{"formula": "rutile TiO2", "sg": "P42/mnm", "case": "(110) surface, 13.1 Å film", "xc": "TPSS", "EA [eV]": 5.25, "measured": "TiO2 (rutile, P42/mnm): electron affinity 4 eV"}
{"formula": "Sb2SeTe2", "sg": "Pm", "case": "sheet, 1 layer", "xc": "LDA", "remark": "doubtful", "EA [eV]": 4.39}
{"formula": "K2PtCl6-type rubidium hexachlorotellurate(IV)", "case": "(111)-oriented surface, 6.1-Å-thick slab", "xc": "PBE", "EA [eV]": 3.47}
{"formula": "ordered Cd0.5Zn0.5ClBr", "sg": "Cm", "case": "two-dimensional structure, 1L nanosheet", "xc": "r2SCAN+D3(BJ)", "EA [eV]": 3.34}
{"formula": "ordered Si0.5Ge0.5(11-20)", "sg": "P-3m1", "case": "9.9 Å layer with hydrogen surface passivation", "xc": "PBEsol", "EA [eV]": 3.51}
{"formula": "ordered In0.5Al0.5P0.5As0.5(11-20)", "sg": "R3m", "case": "4.1-Å-thick slab", "xc": "RPBE+D3", "EA [eV]": 3.48}
{"formula": "InGaN2", "sg": "P3m1", "case": "(11-20) surface, 8.4 Å film", "xc": "PBEsol", "EA [eV]": 4.70}
{"formula": "caesium triiodide (CsI3)", "sg": "Pnma", "case": "(001)-oriented surface, 5.2-Å-thick slab", "xc": "MS2", "EA [eV]": 3.92}
{"formula": "ZnSnS2", "sg": "R3m", "case": "two-dimensional structure, number of layers: 4", "xc": "PBE0@PBE", "remark": "doubtful", "EA [eV]": 3.87}
{"formula": "InBP2(11-20)", "sg": "R3m", "case": "7.3-Å-thick slab", "xc": "LDA", "EA [eV]": 4.66}
{"formula": "cinnabar cadmium(II) telluride(10-10)", "sg": "P3_121", "case": "13.1-Å-thick slab", "xc": "HSE06@PBE", "EA [eV]": 3.66, "measured": "CdTe (cubic, F-43m): electron affinity 4.28 eV"}
{"formula": "GST-124 (GeSb2Te4)", "case": "two-dimensional structure", "xc": "HSE06@PBE", "EA [eV]": 3.96}
{"formula": "BiSbSTe2", "case": "sheet", "xc": "SCAN", "remark": "doubtful", "EA [eV]": 4.36}
{"formula": "MgTaNbO6(100)", "sg": "P4_2nm", "case": "9.5-Å-thick slab", "xc": "HSE06@PBE", "EA [eV]": 4.33}
{"formula": "α-plumbous oxide", "case": "two-dimensional structure, number of layers: 3", "xc": "HSE06@PBE", "EA [eV]": 2.40}
{"formula": "Hg3SeTe2", "sg": "I-4m2", "case": "(100) surface, 9.0 Å film", "xc": "PBE", "EA [eV]": 4.35}
{"formula": "lead(II) selenite (PbSeO3)", "sg": "P2_1/m", "case": "two-dimensional structure, number of layers: 3", "xc": "LDA", "EA [eV]": 3.16}
{"formula": "diantimony trisulfide (Sb2S3)", "sg": "Pnma", "case": "two-dimensional structure, number of layers: 2", "xc": "HSE06@PBE", "EA [eV]": 3.90}
{"formula": "LiF", "sg": "Fm-3m", "case": "(001) surface, 22.0 Å film", "xc": "PBE+D3(BJ)", "EA [eV]": 0.80, "measured": "LiF (Fm-3m): electron affinity 1 eV (nanostructure, 15 nm nanocrystalline film on Si(001), not epitaxial, (e)"}
{"formula": "Zn2SSe", "sg": "R3m", "case": "(11-20) surface, 7.8 Å film", "xc": "HSE06", "EA [eV]": 3.17}
{"formula": "GaAlBAs3(11-20)", "sg": "P3m1", "case": "3.8-Å-thick slab", "xc": "revPBE", "EA [eV]": 3.73}
{"formula": "YScInN3", "sg": "Imm2", "case": "(010) surface, 4.7 Å film", "xc": "r2SCAN", "EA [eV]": 2.14}
{"formula": "SrIn2As2", "sg": "P63/mmc", "case": "(11-20) surface, 8.6 Å film", "xc": "PBE", "EA [eV]": 3.40}
{"formula": "In3P2As(11-20)", "sg": "P3m1", "case": "8.4-Å-thick slab", "xc": "PBE", "EA [eV]": 3.99}
{"formula": "beta-TaNO(001)", "case": "10.3-Å-thick slab", "xc": "PBE", "EA [eV]": 5.06}
{"formula": "ordered Sc0.5In0.5N(110)", "sg": "P4/mmm", "case": "11.4-Å-thick slab", "xc": "PBEsol", "EA [eV]": 3.79}
{"formula": "ilmenite-type lithium metaniobate(10-11)", "sg": "R-3", "case": "4.3-Å-thick slab", "xc": "HSE06@PBE", "EA [eV]": 3.26, "measured": "LiNbO3 (R3c): electron affinity 1.5 eV"}
{"formula": "BeCdZnSe3(11-20)", "sg": "P3m1", "case": "5.9-Å-thick slab", "xc": "PBEsol", "EA [eV]": 3.85}
{"formula": "high-pressure rhombohedral KO3Cl(11-20)", "case": "11.4-Å-thick slab", "xc": "PBEsol", "EA [eV]": 1.22}
{"formula": "BaCd2Sb2(11-20)", "sg": "P-3m1", "case": "7.3-Å-thick slab", "xc": "PBE", "EA [eV]": 3.31}
{"formula": "antifluorite Li2Se", "sg": "Fm-3m", "case": "(111) surface, 17.4 Å film", "xc": "HSE06@PBE", "EA [eV]": 1.13}
{"formula": "ordered Al0.5Ga0.5Se0.5S0.5", "case": "two-dimensional structure", "xc": "r2SCAN", "remark": "doubtful", "EA [eV]": 3.45}